First-principles data

Cl_O defect in amorphous InGaZnO4 with a low mass density of 5.53 g cm⁻³, site-averaged value | HSE06 + transition-state theory with r2SCAN prefactors (remark: a learned potential made the glass; not checked against measurements; a lower hop is often missed; one hop doesn't show how mobile it is) | log10 of the lowest-barrier hop's rate per second (charge +1, Cl moves to another place, at 100 °C) 0.1 | log10 of the lowest-barrier hop's rate per second (charge +1, Cl moves to another place, at 250 °C) 3.8 | log10 of the lowest-barrier hop's rate per second (charge +1, Cl moves to another place, at 400 °C) 5.9